{"compound": "ScNbSi", "space_group": "P4/nmm", "system": "(100) surface, 7.7 Å film", "method": "r2SCAN+rVV10", "DOS near EF (about ±0.2 eV) [states/eV per atom]": 1.071}
{"compound": "lanthanum platinum aluminum silicide LaPtAlSi₂", "space_group": "I4mm", "system": "(100) surface plane, film thickness 10.9 Å", "method": "r2SCAN", "DOS near EF (about ±0.2 eV) [states/eV per atom]": 0.341}